| compound | space group | theory | polycrystalline shear wave velocity [km/s] | Debye temperature from elastic constants [K] |
|---|---|---|---|---|
| tetragonal SrPb2SnO | P4/mmm | DFT-LDA | 1.945 | 222.3 |
| tetragonal Sr4Pt2Cd6Al7Ga | I-42m | PET-MAD-S 1.6 (machine-learned potential) | 1.957 | 230.1 |